DFT results

| Formula | Symmetry | Case | Method | Remark | Result |
|---|---|---|---|---|---|
| cubic GaAs | - | phosphorus-vacancy pair (P<sub>As</sub>–Va<sub>As</sub>), in the most stable geometry along its diffusion pathway | DFT-PBEsol | the same calculation in r2SCAN missed its lab check | relaxation volume in charge state -1 with the Fermi level at the valence band maximum -33.6 Å^3; trace of the relaxation volume tensor for q = -1, E<sub>F</sub> at the CBM -50.7 Å^3 |
| beta-Si<sub>3</sub>N<sub>4</sub> | - | boron-carbon pair (B<sub>Si</sub>–C<sub>N</sub>), most stable configuration of each charge state | DD-r2SCAN | not checked against measurements | Ω<sub>rel</sub> at q = 0 -5.5 Å^3; slope of the defect formation energy versus biaxial strain in the (001) plane (tensile positive) for charge state 0 -60 meV/%; strain derivative of the defect formation energy for uniaxial stress along [100] (tensile strain positive), charge state 0, minimum over defect orientations -25 meV/%; dE_f/dε for uniaxial stress ∥ [100] (ε > 0 in tension, q = 0, max. over orientations) -12 meV/% |
| wurtzite GaN | - | fluorine-lithium pair (F<sub>N</sub>–Li<sub>Ga</sub>), most stable configuration of each charge state | DD-r2SCAN | not checked against measurements | Ω<sub>rel</sub> at q = 0 3.7 Å^3; slope of the defect formation energy versus biaxial strain in the (001) plane (tensile positive) for charge state 0 -85 meV/%; strain derivative of the defect formation energy for uniaxial stress along [100] (tensile strain positive), charge state 0, minimum over defect orientations -29 meV/%; dE_f/dε for uniaxial stress ∥ [100] (ε > 0 in tension, q = 0, max. over orientations) -28 meV/% |
| InGaZnO<sub>4</sub> | P2/m | iron substitutional on gallium (Fe<sub>Ga</sub>), ordered cation arrangement, most stable geometry at each charge q | DFT-HSE06 | not checked against measurements | relaxation volume in charge state +1 with the Fermi level at the valence band maximum 0.6 Å^3; trace of the relaxation volume tensor for q = +1, E<sub>F</sub> at the CBM 4.3 Å^3 |
| 4H-SiC | P6<sub>3</sub>mc | phosphorus-vacancy pair (P<sub>Si</sub>–Va<sub>Si</sub>), in the most stable geometry along its diffusion pathway | DFT-PBEsol | a rival form or path lies close; not checked against measurements | relaxation volume in charge state +1 with the Fermi level at the valence band maximum -9.9 Å^3; trace of the relaxation volume tensor for q = +1, E<sub>F</sub> at the CBM -9.7 Å^3 |
| wurtzite ZnO | P63mc | N on O's site next to a vacancy of O, in the lowest form on its migration path | DFT-r2SCAN | a rival form or path lies close; not checked against measurements | relaxation volume in charge state +1 with the Fermi level at the valence band maximum 12.0 Å^3; trace of the relaxation volume tensor for q = +1, E<sub>F</sub> at the CBM 13.7 Å^3 |
| fcc Ag | - | manganese at a substitutional site (Mn<sub>Ag</sub>) | DFT-PBEsol | this method missed its lab check | trace of the relaxation volume tensor -1.6 Å^3; strain derivative of the formation energy under tensile biaxial strain in the (111) plane 13 meV/%; slope of defect formation energy vs. axial tensile strain, uniaxial stress in the [100] direction 2 meV/% |
| diamond cubic Si | - | gallium-lithium pair (Ga<sub>Si</sub>–Li<sub>i</sub>), most stable configuration of each charge state | DFT-HSE06 | - | Ω<sub>rel</sub> at q = 0 8.8 Å^3; slope of the defect formation energy versus biaxial strain in the (001) plane (tensile positive) for charge state 0 -67 meV/%; strain derivative of the defect formation energy for uniaxial stress along [110] (tensile strain positive), charge state 0, minimum over defect orientations -34 meV/%; dE_f/dε for uniaxial stress ∥ [110] (ε > 0 in tension, q = 0, max. over orientations) -28 meV/% |